{"compound": "rock-salt PuTe", "method": "r2SCAN", "density of states within about 0.2 eV of the Fermi level [states/eV per atom]": 3.837, "mean Fermi velocity [10⁵ m/s]": 0.624, "spin polarisation near the Fermi level [%]": 95.53, "largest spin moment on one atom [μB]": 5.585}